First-principles data

Within PBE+D3(BJ), an As-for-Se substitution (As<sub>Se</sub>) in Mo<sub>2</sub>S<sub>2</sub>SeTe (P3m1) (sublattice concentration 1/4) (remark: doubtful: the moment doesn't fit the electron count, so bands are partly filled on this k-mesh) is found to have a net spin magnetization integrated over the cell of 0.562 μ_B and a largest atomic spin magnetic moment of 0.045 μ_B.
Within GGA-PBEsol, neutral interstitial F (F<sub>i</sub>) in K<sub>2</sub>PtF<sub>6</sub> (potassium hexafluoroplatinate(IV)) (P-3) (27 atoms per supercell) is found to have a net spin magnetization integrated over the cell of 1 μ_B and a largest atomic spin magnetic moment of 0.326 μ_B.
Within DFT-LDA, a C-for-N substitution (C<sub>N</sub>) (site 2 of 2) in beta-silicon nitride (P6<sub>3</sub>/m) (sublattice concentration 1/16) (remark: doubtful) is found to have a net spin magnetization integrated over the cell of 0.500 μ_B and a largest atomic spin magnetic moment of 0.328 μ_B.
Within GGA-PBEsol, a neutral W-on-Nb antisite (W<sub>Nb</sub>) in Co<sub>4</sub>NbW (F-43m) (24 atoms per supercell) (remark: doubtful) is found to have a net spin magnetization integrated over the cell of 2.548 μ_B.